Crystal & Space group & Case & Method & Remark & Result \\
\hline
amorphous In-Ga-Zn oxide (In:Ga:Zn = 1:2:1) & - & Ga atom (bonded to 5 O; 2.64 Å from the defect) at interstitial H (charge -1; as H on metal; nearest metals Ga at 1.5 Å, Ga at 2.6 Å, Ga at 2.8 Å, Ga at 3.4 Å and Zn at 3.4 Å) & HSE06 on r2SCAN geometries & such values missed their lab check; a learned potential made the glass; usually not the lowest form at this charge; includes a lasting rearrangement of the glass & quadrupole coupling C_Q of ⁷¹Ga -25.4 MHz \\
hydrogen transfer from adsorbed CH2CHCHC to the Si-terminated HfSi(210) surface (b < c < a setting) to form adsorbed CHCHCHC & - & - & RPBE//rev-vdW-DF2 & - & activation barrier from the adsorbed reactant 1.19 eV \\
β-Si3N4(0001) with 6.0 F and 6.0 NH per nm² & - & etch step (*N)2SiF2 + CH3F(g) → (*N)SiF3 + *N(CH3) (CH3F breaking the Si-N back bond; once the site has reacted with 1 HF; the site also has a dative bond to *NH2), 1.50 nm² cell & r2SCAN+rVV10 & - & zero-point correction to the activation barrier (from the adsorbed state) -0.03 eV; zero-point correction to the transition-state energy (relative to the separated reactants) 0.00 eV; zero-point correction to the adsorption energy before reaction 0.03 eV; zero-point correction to the reaction energy (from the separated reactants to the product) 0.10 eV \\
hexagonal lanthanum(III) oxide & P-3m1 & point defect Co_{La}, charge +3, spin 5/2, about Cs symmetry, nucleus: La with 7 O at 2.35 to 2.69 Å, 3.97 Å from the atom with the most spin, mean of 2 alike & HSE06 & hardly checked against measurements for such a metal; a lower, rearranged state exists; the isotropic part lacks core polarization & isotropic ¹³⁹La hyperfine coupling a 3.16 MHz; axial ¹³⁹La hyperfine coupling b (A∥ = a + 2b) 0.92 MHz \\
Ta/Rh(111) (single adatom, 3% biaxial tensile strain) & - & - & r2SCAN+rVV10 & this method missed its lab check on metal adatoms; the slab's magnetism may be an artefact & adsorption energy from the free atom (negative if bound) -8.338 eV \\
Ga dangling bond (backed by three N) after H addition, near the interface of SiO2 on the polar faces of Al0.25Ga0.75N & - & 0.6 Å from interface 1 on the Al0.25Ga0.75N side, metal-face Al0.25Ga0.75N(0001) in contact with SiO2 & HSE06 & one site in one model; a lower structure may be missing; a form with H as a separate proton is probably lower; not checked against measurements & binding energy (positive if bound) relative to a free H atom (charge 0 before and after) 3.33 eV; binding energy (positive if bound) relative to a free H atom (Fermi level at the VBM of Al0.25Ga0.75N) 0.25 eV \\
amorphous indium gallium zinc oxide with an atomic ratio of In:Ga:Zn = 1:4:1 & - & Ga atom (bonded to 5 O at 1.85 to 1.97 Å), undefected host, quenched structure no. 8 & r2SCAN & such values missed their lab check; a learned potential made the glass & quadrupole coupling C_Q of ⁷¹Ga 19.7 MHz; field-gradient asymmetry η 0.03 \\
GaSb:Si (F-43m, [Si] = 1.1×10²¹ cm⁻³, 6.25% of the Sb sublattice) & - & neutral dopants in a periodic supercell, lattice constants fixed at the undoped r2SCAN+rVV10 values, without SOC & r2SCAN & the same calculation in HSE06 missed its lab check & calculated change in the band gap (undoped host with as many holes in jellium) 0.001 eV; rise of the absorption edge (undoped host with as many holes in jellium) 0.710 eV; optical effective mass (undoped host with as many holes in jellium) 0.350 m_e; unscreened plasma energy (undoped host with as many holes in jellium) 2.08 eV \\
NH2* → NH* + H* on N-precovered, Si-terminated tetragonal WSi2(112) (7.2 N/nm²) & - & 1.24 nm² surface supercell & rev-vdW-DF2 & this method missed its lab check on clean surfaces' barriers; the surface itself rearranges & activation barrier from the adsorbed reactant 1.58 eV; reverse activation barrier from the separately adsorbed products 1.61 eV; energy of the transition state less that on the clean surface, both relative to the gas -0.20 eV \\
indium(III) phosphide & - & N_{P}-H_{i}, charge 0, spin 1/2, about C3v symmetry, nucleus: P with 4 In at 2.55 to 2.56 Å, 6.34 Å from the atom with the most spin, mean of 3 alike & r2SCAN on HSE06 geometries & - & net spin on the atom (in its Voronoi cell) 0.018 electrons \\
ordered Hf0.5Zr0.5O2 & Pc & Mg_{Hf}-H_{i}, polar orthorhombic phase, Hf and Zr in alternate (001) planes, charge 0, spin 1/2, about C1 symmetry, nucleus: Hf with 7 O at 2.02 to 2.27 Å, 2.27 Å from the atom with the most spin & HSE06 & this charge is never the stable one; the isotropic part lacks core polarization & principal ¹⁷⁷Hf hyperfine value (smallest in size) -13.9 MHz; principal ¹⁷⁷Hf hyperfine value (middle in size) -14.8 MHz; principal ¹⁷⁷Hf hyperfine value (largest in size) -16.2 MHz \\
the second intermediate in the aqueous cleavage of the Si-N bond of Si(SiH3)3-NHSiH3 (a cluster model of silicon-rich nitride) by F⁻ & - & 3 further explicit waters, etchant at 1 mol/L, associative path; at this point: adduct & ωB97M-V/SMD//B3LYP-D4 & - & Si-N Wiberg bond order (bond to the leaving group) 0.36; intrinsic atomic orbital charge on the central Si 0.51 e; intrinsic atomic orbital charge on the leaving N -0.98 e; Si-F Wiberg bond order (new bond) 0.40 \\
amorphous indium gallium zinc oxide with an atomic ratio of In:Ga:Zn = 3:2:1 & - & Ga atom (bonded to 4 O; to 5 O without the defect; 3.85 Å from the defect) at interstitial H (charge -1; as H on metal; nearest metals Ga at 1.6 Å, In at 2.3 Å, Zn at 2.7 Å, In at 2.8 Å and In at 3.3 Å) & r2SCAN & not checked against measurements; a learned potential made the glass; usually not the lowest form at this charge; without the cell's charged background, about 0.2 eV higher per unit of positive charge; with the core hole its sign may differ & initial-state Ga 1s binding-energy shift (relative to its element's mean in the defect-free film) -0.12 eV; initial-state Ga 1s binding-energy shift (relative to the same atom without the defect) -0.01 eV \\
the aqueous cleavage of the Si-Cl bond of Si(SiH3)3-Cl (a cluster model of silicon after a halogen's etch) by HF2⁻ & - & 2 further explicit waters, etchant at 1 mol/L, associative path & ωB97M-V/SMD//B3LYP-D4 & this method missed its lab check; no saddle was found, so a constrained structure stands in for it & Gibbs energy of the second transition state relative to the separated reactants (Si-Cl breaks, 25 °C) -11.6 kJ/mol \\
amorphous oxide of In and Ga in the atomic ratio 1:2 & - & O atom (bonded to 1 In and 2 Ga; to 2 In and 2 Ga without the defect; 2.96 Å from the defect) at an O vacancy holding one H (charge -1; as H on metal; the missing O was bonded to 3 Ga; nearest metals Ga at 1.6 Å, Ga at 2.1 Å, Ga at 2.9 Å, In at 3.1 Å and In at 3.4 Å) & LAK on r2SCAN geometries & such values missed their lab check; a learned potential made the glass; metals trap two of the electrons, and in HSE06 such forms are almost never as stable as charge +1; includes a lasting rearrangement of the glass & quadrupole coupling C_Q of ¹⁷O 5.78 MHz \\
amorphous In-Ga-Zn oxide (In:Ga:Zn = 4:2:3) & - & O atom (bonded to 3 In and 1 Zn; 2.89 Å from the defect) at an O vacancy holding one H (charge -1; as H on metal; the missing O was bonded to 1 In, 1 Ga and 2 Zn; nearest metals Zn at 1.6 Å, Ga at 1.7 Å, Zn at 2.0 Å, In at 2.6 Å and Zn at 3.2 Å) & LAK on r2SCAN geometries & such values missed their lab check; a learned potential made the glass; it may ionize in a larger cell; metals trap two of the electrons, and in HSE06 such forms are almost never as stable as charge +1; the sign means little, as η is near 1 & quadrupole coupling C_Q of ¹⁷O 1.92 MHz \\
an extra Au atom in organosilicate glass (SiCOH) with one methyl group to each Si & - & charge +2, mean over cells' lowest sites & r2SCAN & this method missed its lab check; the glass is a bond-switching model & distance from Au to its nearest atom 2.03 Å \\
aqueous Nb-O scission with the HF/H3O⁺ pair as the etchant (NbO(OH)2-ONbO(OH)2 cluster for Nb2O5) & - & 3 extra explicit H2O, [preassociated etchant] = 1 M, via initial coordination of the entering group to the metal & ωB97M-V/C-PCM//B3LYP-D4 & this method missed its lab check; the metal has fewer neighbors than in many solids, so may react far more easily than its film; the metal may hold too few waters; ωB97M-V's barriers on metals are below measured ones; forms with a further bridge, which can be much lower, were left out & Gibbs energy barrier at 25 °C (largest rise from the reactants or any minimum reached first) 41.1 kJ/mol; log10 of the Eyring rate per bond in s⁻¹ (25 °C, 1 mol/L of preassociated etchant) 5.6 \\
α-cristobalite SiO2(101) at a surface chlorine coverage of 4.9 nm⁻² & - & surface Cl atom (bonded to Ga of the adsorbate; 0.7 Å above the adsorbate-free surface's top heavy atom) beside reacted GaMe3 (split into C2H6ClGa (with Cl from the slab, with no bond to the surface) and CH3 (on Si)), coverage 0.61 × 10¹⁴ cm⁻² & r2SCAN+rVV10 & other products may be lower & bond length Cl-Ga (to the adsorbate) 2.19 Å \\
zinc-blende GaSb & F-43m & Cl on Sb's site, charge +2, no free-carrier scattering, 1e20 defects/cm³ & r2SCAN + T-matrix and Boltzmann transport & this method missed its lab check on dopants that give free carriers; the defect's scattering is probably a little low; rough, as an atom is too loosely held to be harmonic & lattice thermal conductivity at 300 K (with only the defect's force-constant change) 9.47 W/(m K) \\
diffusion of the interstitial H along the Σ7 (321)[-111] symmetric tilt grain boundary in CsCl-type RuAl & - & - & r2SCAN & not checked against measurements & segregation energy from the same defect in bulk RuAl (negative if bound) -0.44 eV \\
monoclinic zirconium oxide & P2_1/c & point defect Ir_{Zr}, charge +3, spin 2, about C1 symmetry, nucleus: Zr with 7 O at 2.04 to 2.26 Å, 3.23 Å from the atom with the most spin & PBEsol on HSE06 geometries & hardly checked against measurements for such a metal; not a gapped ground state in this method; the isotropic part is numerically unsure by about 3 MHz; the isotropic part lacks core polarization & isotropic ⁹¹Zr hyperfine coupling a -4.89 MHz \\
fully H-terminated diamond (111), i.e. one H atop each top-layer C & - & ordered monolayer of the alkene C10H20 (C-H* + R-CH=CH2 → C-CH2CH2R*, R = octyl), molecular coverage 4.56 nm⁻², 1 per periodic cell & optB88-vdW on rev-vdW-DF2 geometries & not checked against measurements & reaction energy per molecule (from the uncoated surface and the gas, negative if favourable) -1.25 eV \\
third intermediate in the aqueous cleavage of the Sc-O bond of Sc(OH)2(H2O)-OSi(OH)3 (a cluster model of a silicate of Sc) by H2O2 (keeping its O-O bond) & - & 3 further explicit waters, etchant at 1 mol/L, a path on which the metal first binds the new group; at this point: with the bond whole and a new group other than water on the metal & B3LYP-D4/C-PCM & - & Sc-O distance (bond to the leaving group) 2.305 Å \\